DFT results

Sr2MgAu4Al3 intermetallic (P-4m2)
functional: PBEsol + spin-orbit coupling
TCR at 300 K: 0.35 % per K
electrical resistivity at 77 K: 8.7 micro-ohm cm
electrical resistivity ρ at 300 K of a 8 nm wire oriented along the most favourable of the three axes: 45 micro-ohm cm
current-weighted MFP at 300 K: 3.9 nm
τ_Drude (300 K): 6.4 fs
Wiedemann–Franz electronic thermal conductivity at 300 K: 18 W/(m·K)

hafnium silicide (Hf2Si) (I4/mcm)
functional: DFT-r2SCAN
TCR at 300 K: 0.37 % per K
electrical resistivity at 77 K: 3.6 micro-ohm cm
electrical resistivity ρ at 300 K of a 8 nm wire oriented along the most favourable of the three axes: 22 micro-ohm cm
current-weighted MFP at 300 K: 10 nm
τ_Drude (300 K): 17 fs
Wiedemann–Franz electronic thermal conductivity at 300 K: 32 W/(m·K)

La3Pt2CuIn3 (P-62m)
functional: DFT-r2SCAN
TCR at 300 K: 0.34 % per K
electrical resistivity at 77 K: 8.6 micro-ohm cm
electrical resistivity ρ at 300 K of a 8 nm wire oriented along the most favourable of the three axes: 28 micro-ohm cm
current-weighted MFP at 300 K: 5.5 nm
τ_Drude (300 K): 9.7 fs
Wiedemann–Franz electronic thermal conductivity at 300 K: 18 W/(m·K)

Y3GaSi3 (Imm2)
functional: DFT-r2SCAN
TCR at 300 K: 0.38 % per K
electrical resistivity at 77 K: 4.2 micro-ohm cm
electrical resistivity ρ at 300 K of a 8 nm wire oriented along the most favourable of the three axes: 29 micro-ohm cm
current-weighted MFP at 300 K: 8.4 nm
τ_Drude (300 K): 15 fs
Wiedemann–Franz electronic thermal conductivity at 300 K: 23 W/(m·K)

hexagonal WC
functional: PBEsol + spin-orbit coupling
TCR at 300 K: 0.53 % per K
electrical resistivity at 77 K: 0.85 micro-ohm cm
electrical resistivity ρ at 300 K of a 8 nm wire oriented along the most favourable of the three axes: 37 micro-ohm cm
current-weighted MFP at 300 K: 24 nm
τ_Drude (300 K): 41 fs
Wiedemann–Franz electronic thermal conductivity at 300 K: 56 W/(m·K)

Li2AgPb (F-43m)
functional: DFT-r2SCAN
TCR at 300 K: 0.36 % per K
electrical resistivity at 77 K: 2.4 micro-ohm cm
electrical resistivity ρ at 300 K of a 8 nm wire oriented along the most favourable of the three axes: 28 micro-ohm cm
current-weighted MFP at 300 K: 11 nm
τ_Drude (300 K): 9.6 fs
Wiedemann–Franz electronic thermal conductivity at 300 K: 59 W/(m·K)

tungsten cobalt phosphide (WCoP2) (P63/mmc)
functional: PBEsol + spin-orbit coupling
TCR at 300 K: 0.39 % per K
electrical resistivity at 77 K: 3.5 micro-ohm cm
electrical resistivity ρ at 300 K of a 8 nm wire oriented along the most favourable of the three axes: 30 micro-ohm cm
current-weighted MFP at 300 K: 5.0 nm
τ_Drude (300 K): 9.5 fs
Wiedemann–Franz electronic thermal conductivity at 300 K: 28 W/(m·K)

holmium rhodium germanide (HoRhGe2) (Immm)
functional: DFT-r2SCAN
TCR at 300 K: 0.35 % per K
electrical resistivity at 77 K: 6.9 micro-ohm cm
electrical resistivity ρ at 300 K of a 8 nm wire oriented along the most favourable of the three axes: 24 micro-ohm cm
current-weighted MFP at 300 K: 7.6 nm
τ_Drude (300 K): 12 fs
Wiedemann–Franz electronic thermal conductivity at 300 K: 20 W/(m·K)

LaTe2 (Pma2)
functional: PBEsol + spin-orbit coupling
TCR at 300 K: 0.34 % per K
electrical resistivity at 77 K: 10 micro-ohm cm
electrical resistivity ρ at 300 K of a 8 nm wire oriented along the most favourable of the three axes: 59 micro-ohm cm
current-weighted MFP at 300 K: 10 nm
τ_Drude (300 K): 5.5 fs
Wiedemann–Franz electronic thermal conductivity at 300 K: 17 W/(m·K)

MgZr4Rh (P4/mmm)
functional: DFT-r2SCAN
TCR at 300 K: 0.35 % per K
electrical resistivity at 77 K: 8.2 micro-ohm cm
electrical resistivity ρ at 300 K of a 8 nm wire oriented along the most favourable of the three axes: 48 micro-ohm cm
current-weighted MFP at 300 K: 4.8 nm
τ_Drude (300 K): 8.9 fs
Wiedemann–Franz electronic thermal conductivity at 300 K: 16 W/(m·K)

tantalum chromium boride (Ta2CrB2) (P4/mbm)
functional: DFT-r2SCAN
TCR at 300 K: 0.43 % per K
electrical resistivity at 77 K: 3.2 micro-ohm cm
electrical resistivity ρ at 300 K of a 8 nm wire oriented along the most favourable of the three axes: 45 micro-ohm cm
current-weighted MFP at 300 K: 10 nm
τ_Drude (300 K): 24 fs
Wiedemann–Franz electronic thermal conductivity at 300 K: 21 W/(m·K)

rock salt ScBi (Fm-3m)
functional: PBEsol + spin-orbit coupling
TCR at 300 K: 0.36 % per K
electrical resistivity at 77 K: 3.6 micro-ohm cm
electrical resistivity ρ at 300 K of a 8 nm wire oriented along the most favourable of the three axes: 55 micro-ohm cm
current-weighted MFP at 300 K: 17 nm
τ_Drude (300 K): 28 fs
Wiedemann–Franz electronic thermal conductivity at 300 K: 33 W/(m·K)